Nb2BeSi (P21/m); DFT (r2SCAN); K0 195 GPa
monoclinic Ba2Ti6O13 (C2/m); r2SCAN+U; K0 137 GPa
rhombohedral LuCuO2 (R-3m); r2SCAN+rVV10; K0 140 GPa
cubic W31Sn (Fm-3m); DFT (r2SCAN); K0 313 GPa
Ca2Ag2Hg (C2/m); DFT (PBEsol); K0 50 GPa
monoclinic HfTi5N6 (C2/m); DFT (r2SCAN); K0 287 GPa
corundum-type dirhodium trioxide, treated as non-magnetic; DFT (r2SCAN); K0 251 GPa
monoclinic Ac(CN2)Cl (P2_1/m); r2SCAN+rVV10; K0 79 GPa
monoclinic Mg6Se5S (C2/m); r2SCAN+rVV10; K0 70 GPa
orthorhombic Y2Pd5Ga5 (Pmmm); DFT (r2SCAN); K0 125 GPa
monoclinic KBiP2S6 (P2_1); DFT (r2SCAN); K0 16 GPa
alpha-PbO2-type magnesium difluoride; DFT (r2SCAN); K0 102 GPa [measured: bulk modulus 69 GPa (α-PbO2 type)]